a-SiO2 (4.1 OH/nm²), reaction O-H* + SiMe(NMe2)3 → O-SiMe(NMe2)2* + HNMe2 (first ligand exchange), cell area 1.45 nm²
functional: HSE06-D3(BJ)//r2SCAN+rVV10
remark: not checked against measurements; one patch of a glass that a learned potential made
adsorption energy prior to reaction (negative values indicate binding): -1.35 eV
reaction energy after byproduct desorption, relative to the separated reactants: -1.51 eV
energy of the adsorbed products relative to the separated reactants, prior to desorption: -1.98 eV
desorption energy E_des of the gaseous product: 0.47 eV

(110)-oriented germanium in which every top surface atom carries one H atom, etch step (*Ge)(*GeH)2Ge• + SF4(g) → (*Ge)(*GeH)2GeF + SF3(g) (the dangling bond taking F from SF4), cell area 1.36 nm²
functional: r2SCAN+rVV10
remark: not checked against measurements
pre-reaction adsorption energy (negative = favorable): -0.44 eV
ΔE (separated reactants → adsorbed products): -1.12 eV